First-principles data

Within DFT-PBEsol, a single Cu adatom at a B step (with a triangular microfacet) of Pd(111) (remark: the program warned about an electronic state) is found to have a minimum Pd distance at the step's foot of 2.43 Å, a q$_{Bader}$ at the step foot of 0.22 e and an absolute Hirshfeld spin moment at the foot of the step of 0.00 μ_B.